DFT results

crystal  symmetry  case  functional  remark  result
Be2GeSiAs4  I-4  Ce on Ge's site  r²SCAN with HSE06 band edges  -  unpaired electron number in the q = 0 state 0.00; unpaired electron number in the q = -1 state 1
PtN₂S₂  C2/m, monoclinic  sulfur vacancy  r²SCAN+rVV10 with HSE06 band edges  -  unpaired electron number in the q = +1 state 1; unpaired electron number in the q = 0 state 0.00; unpaired electron number in the q = -1 state 1; unpaired electron number in the q = -2 state 2
CsSm(CO₃)₂  C2/c, monoclinic  barium atom occupying a cesium lattice site  r²SCAN with HSE06 band edges  further charges may be stable  unpaired electron number in the q = +1 state 0.00; unpaired electron number in the q = 0 state 1
calcium stannate (CaSnO₃)  R3̄, rhombohedral  fluorine atom occupying an oxygen lattice site  r²SCAN with HSE06 band edges  further charges may be stable  unpaired electron number in the q = +1 state 0.00; unpaired electron number in the q = 0 state 1
rhombohedral BTO  -  cobalt atom occupying a barium lattice site  r²SCAN with HSE06 band edges  -  unpaired electron number in the q = +2 state 3; unpaired electron number in the q = +1 state 4; unpaired electron number in the q = 0 state 3; unpaired electron number in the q = -1 state 2
Sr₃ScP₃  P2₁/c, monoclinic  strontium interstitial  r²SCAN+rVV10 with HSE06 band edges  further charges may be stable  unpaired electron number in the q = +2 state 0.00; unpaired electron number in the q = +1 state 1
sulvanite-type copper vanadium telluride  P4̄3m, cubic  iodine atom occupying a tellurium lattice site  r²SCAN+rVV10 with HSE06 band edges  further charges may be stable  unpaired electron number in the q = +1 state 0.00; unpaired electron number in the q = 0 state 1
orthorhombic perovskite strontium hafnate  Pnma, orthorhombic  niobium atom occupying a hafnium lattice site  r²SCAN with HSE06 band edges  further charges may be stable  unpaired electron number in the q = +1 state 0.00; unpaired electron number in the q = 0 state 1; unpaired electron number in the q = -1 state 2; unpaired electron number in the q = -2 state 3
MgZn₂S₃  Imm2, orthorhombic  zinc vacancy  r²SCAN with HSE06 band edges  further charges may be stable  unpaired electron number in the q = +2 state 0.00; unpaired electron number in the q = 0 state 0.00; unpaired electron number in the q = -1 state 1; unpaired electron number in the q = -2 state 0.00
Ruddlesden-Popper K₃Zn₂F₇  -  aluminum atom occupying a zinc lattice site  r²SCAN with HSE06 band edges  further charges may be stable  unpaired electron number in the q = +1 state 0.00; unpaired electron number in the q = 0 state 1
CdSiAsP  Cc, monoclinic  arsenic vacancy  r²SCAN with HSE06 band edges  -  unpaired electron number in the q = +3 state 0.00; unpaired electron number in the q = +2 state 1; unpaired electron number in the q = +1 state 0.00; unpaired electron number in the q = 0 state 1; unpaired electron number in the q = -1 state 0.00; unpaired electron number in the q = -2 state 1
WMoS₄  P6̄m2, hexagonal  cobalt atom occupying a tungsten lattice site  r²SCAN+rVV10 with HSE06 band edges  -  unpaired electron number in the q = 0 state 3; unpaired electron number in the q = -1 state 4; unpaired electron number in the q = -2 state 5
As₂SeS₂  P2₁/c, monoclinic  germanium atom occupying an arsenic lattice site, crystallographic site 4e, x/a = 0.29, y/b = 0.67, z/c = 0.98  r²SCAN+rVV10 with HSE06 band edges  -  unpaired electron number in the q = +1 state 0.00; unpaired electron number in the q = 0 state 1; unpaired electron number in the q = -1 state 0.00
CaTa₂O(P₄O₁₃)(P₂O₇)  C2/m, monoclinic  nitrogen atom occupying an oxygen lattice site, on the 8j site with fractional coordinates 0.09, 0.38, 0.97  r²SCAN with HSE06 band edges  -  unpaired electron number in the q = +1 state 2; unpaired electron number in the q = 0 state 1; unpaired electron number in the q = -1 state 0.00
octalithium plumbate (Li₈PbO₆)  R3̄, rhombohedral  oxygen vacancy  r²SCAN with HSE06 band edges  further charges may be stable  unpaired electron number in the q = +2 state 0.00; unpaired electron number in the q = +1 state 1; unpaired electron number in the q = 0 state 0.00
Ba₂SrTeO₆  R3̄, rhombohedral  oxygen interstitial  r²SCAN with HSE06 band edges  -  unpaired electron number in the q = +1 state 1; unpaired electron number in the q = 0 state 0.00; unpaired electron number in the q = -2 state 0.00